At the r²SCAN level, an ultrathin sheet of TiS$_{2}$ shows an electron affinity of 5.79 eV. At the LDA level, trigonal CdZn$_{3}$Se$_{2}$Te$_{2}$ (P3m1) (remark: doubtful) shows an isotropic shear modulus μ (Hill approximation) of 18.65 GPa, a Young's modulus (Voigt–Reuss–Hill average) of 50.45 GPa, an elastic stiffness coefficient c$_{11}$ of 78.44 GPa, an elastic stiffness coefficient c$_{12}$ of 49.80 GPa, an elastic stiffness coefficient c$_{13}$ of 36.35 GPa and an elastic stiffness coefficient c$_{33}$ of 113.0 GPa. At the PET-OMat-S (machine-learned potential) level, YRhAs (I41md) shows a heat of formation of -1.07 eV atom⁻¹. At the RPBE+D3 level, monoclinic Cd$_{2}$ZnHgSe$_{2}$Te$_{2}$ (Pc) (2/2 superlattice) shows a calculated energy gap of 0.25 eV.